tetragonal CuCaO₂(1 0 2) slab (P4/mmm) by r²SCAN → surface energy γ 1.2 J/m²
monoclinic NiMg₂H₄ (C2/c) by HSE06 → theoretical E_g (direct) 2.63 eV; vs measured: band gap 1.68 eV (low-temperature monoclinic, powder, resistivity and reflection)
hexagonal Mo₂₀CsSb₈P₁₆ (P-6m2) by r2SCAN+rVV10 → volume per atom 19 A^3/atom
tetragonal UCaK₄Si₄O₁₄ (P-4n2) by HSE06 → magnetic moment 0.0 μB/atom
orthorhombic Sn₄Cu₄Pr₃(1 2 1) slab (Immm) by r²SCAN → surface energy γ 1.0 J/m²
Ag7NiAl7SiTe16 (P2) by HSEsol → volume per atom 29 A^3/atom
Mo2GeB2 (P4/mbm), (110) surface by r²SCAN → surface energy γ 1.4 J/m²
Ru2NbAl (Fm-3m), (211) surface by r²SCAN → WF 4.0 eV
cubic AlCo₂Sc (Fm-3m) by r²SCAN → volume per atom 13 A^3/atom
cubic BiRb₃S₃(1 1 0) slab (P2₁3) by r²SCAN → surface energy γ 0.2 J/m²
orthorhombic IrOsTa (Pnma) by r²SCAN → volume per atom 16 A^3/atom
hexagonal KBC₇ (P6/mmm) by r²SCAN → density ρ 1.87 g/cm³, energy relative to competing phases 86 meV/atom, cohesive energy 6.76 eV atom⁻¹, N(E_F) 0.23 per eV per atom
monoclinic TiSi₂O₆ (C2), interstitial hydrogen atom (Hᵢ) by the study of a defect in HSE06 (with r2SCAN's lattice and size correction) → H_i donor depth below the CBM, calculated with the HSE06 hybrid functional 2.16 eV, acceptor transition level of the defect above the valence band maximum (HSE06) 5.48 eV, HSE06 energy separation between the deepest defect level and the nearest band edge 2.16 eV, E_f(H_i⁺, E_F = E_VBM) from HSE06 referenced to H₂(g) -2.32 eV
trigonal In₃Pt₂Cs (P-3m1) by r2SCAN+rVV10 → formation enthalpy -0.4 eV atom⁻¹
cubic Ba₄Sb₆O₁₉ (I23) by r²SCAN → bulk modulus B 103 GPa
rhombohedral CuGe₆₄(10-11) slab (R-3m) by r²SCAN → E_ad (intact H₂, r2SCAN) -0.07 eV
trigonal Co₂Mn (P-3m1) by r²SCAN → largest site-resolved magnetic moment 3.40 Bohr magnetons, magnetization 2.37 T, absolute spin polarisation at the Fermi level 50 %, magnetic energy difference ΔE = E_other − E_FM (lowest-energy other order) 190 meV per magnetic atom
Cs4Hf10Zr4C7O14 (R3) by r²SCAN → bulk modulus B 101 GPa
orthorhombic Zn₁₁Ni₈CaGe₄ (Imm2) by r2SCAN+rVV10 → bulk modulus B 131 GPa
tetragonal SnGa₄GeS₂ (I-4) by r²SCAN → donor level depth E_C − E_D (hydrogenic model) 3.1 meV, orbit radius of a donor electron in the hydrogenic model 134.5 Å, static dielectric constant for point-charge screening 17.3
rhombohedral Zr₁₉Te₂₀ (R3m) by r²SCAN → formation enthalpy -1.0 eV atom⁻¹
orthorhombic W₂Ta₂As (Imm2) by r²SCAN → density ρ 15.77 g/cm³, energy relative to competing phases 152 meV/atom, cohesive energy 7.12 eV atom⁻¹, N(E_F) 0.53 per eV per atom
rhombohedral Tl₃RbCl₂F₂ (R-3m) by r2SCAN+rVV10 → bulk modulus B 30 GPa
monoclinic NbBi₂O₄Cl₃ (P2₁/m) by r2SCAN+rVV10 → bulk modulus B 46 GPa
orthorhombic Cu₆La₉Sr₂BaN₁₂ (Amm2) by r²SCAN → rigidity modulus 53 GPa, Young's modulus E 135 GPa
orthorhombic Au₂SiS₃ (C222) by r2SCAN+rVV10 → magnetic moment 0.0 μB/atom
monoclinic PdCs₂Te₂(1 1 0) slab (C2/m) by r²SCAN → surface energy γ 0.2 J/m²
CaCoZr2O6 (R-3) by HSE06 → theoretical energy band gap 4.3 eV
monoclinic Al₂Mg₃N₄ (C2/c), lithium incorporated on the magnesium sublattice (LiMg) by derived from HSE06, and from the study of a defect (r2SCAN, against HSE06's band edges, with one trapped carrier's self-interaction removed) → impurity acceptor level depth, measured from the closest band edge 0.69 eV
monoclinic Th₃Y₄KAs₆Te₂ (P2/m) by r²SCAN → rigidity modulus 40 GPa, Young's modulus E 100 GPa
HfZr2WC4 (P63mc), (10-12) surface by r²SCAN → surface energy γ 2.9 J/m²
TaMoO4 (I41md) by HSE06 → theoretical energy band gap 1.8 eV